rhombohedral MoB2 was studied in r²SCAN, where its middle principal plasma frequency normalised by the highest equals 0.75, its α_sol (flat surface) equals 43 %, its daylight transmittance at a film thickness of 10 nm equals 28 %, its LSPR quality factor −ε′/ε″ (λ = 350 nm) equals 0.00, its spectral reflectance at 350 nm equals 41 % and its reflectance difference between polarizations at 350 nm equals 17 points.